First-principles data

* monoclinic Au2CeGe2 (C2/m): r2SCAN states at Fermi level with spin-orbit coupling 0.36 per eV per atom
* orthorhombic SnGa2Pt2RhY3 (Amm2): r2SCAN states at Fermi level with spin-orbit coupling 0.57 per eV per atom
* monoclinic GaPd2Te (P2_1/c): r2SCAN states at Fermi level with spin-orbit coupling 0.33 per eV per atom
* rhombohedral In4PtPd3 (R-3m): r2SCAN states at Fermi level with spin-orbit coupling 0.32 per eV per atom